DFT results

With r2SCAN+rVV10, we obtain for the reaction O-H* + HfCl4 → O-HfCl3* + HCl at a full inhibitor layer of butylphosphonic acid (bound by BuPO3H2 + OH* → PC4H10O3* + H2O; 1.4 per nm²), less one molecule per cell, on native oxide of tungsten, modeled as amorphous WO3 with 4.1 OH per nm² (1.46 nm² cell) (remark: one patch of a glass that a learned potential made) a q_Bader of the reacting H atom at the transition state of 0.48 e, a q_Bader of the reacting Hf atom at the transition state of 2.54 e and a q_Bader of the reacting Cl atom at the transition state of -0.49 e.
Calculations on the reaction [C8H17O3P]H* + RuO4 → [C8H17O3P]RuO3(OH)* at a full inhibitor layer of octylphosphonic acid (bound by OctPO3H2 → PC8H18O3* + ½ H2; 5.0 per nm²) on bare TiN(100) (1.78 nm² cell) with r2SCAN+rVV10 (remark: its electronic state is in doubt) yield a q_Bader of the reacting H atom at the transition state of 0.66 e and a q_Bader of the reacting Ru atom at the transition state of 1.84 e.